Task: estimate the PET-MAD-S 1.6+D3(BJ) (machine-learned potential) result for a two-dimensional crystal of berndtite (SnS2) (No. 164) (thickness 1 layer).
Answer: ΔEf -0.53 eV per atom

Q: What does SevenNet-0 (machine-learned potential) give for Ba1 Hf2 O6 Pb1 (No. 121)?
A: The ΔEf is -3.01 eV per atom.

Q: What does DFT (LDA) give for B20 CoSi (P213)?
A: The ΔEf is -0.77 eV per atom.
Experiment gives it a formation enthalpy of -24 kcal/mol (FeSi type).

Task: estimate the PET-OMat-S (machine-learned potential) result for Ag1 Cu2 Ni1 (No. 119).
Answer: ΔEf 0.12 eV per atom